Calculated properties

- cation-codoped polar orthorhombic ZrO2 containing Gd (12.5% of cation sites) and Ta (12.5% of cation sites), stress-free, one quasi-random Zr24Gd4Ta4O64 cell: r2SCAN meta-GGA direction-averaged clamped-strain static permittivity 28.6, long-axis (a) static dielectric constant, strain-clamped 22.8, static relative permittivity ε_r along the b axis at constant strain 31.0, ε_cc(0) at fixed strain, c being the polar axis 32.0